Computed values

Neutral interstitial Sb (Sb(i)) in Ba2AuSb (P4/mmm, #123) (32-atom supercell, referenced to the pure elements) was studied in PET-OMat-S (machine-learned potential) (remark: doubtful), where its formation enthalpy equals 0.32 eV.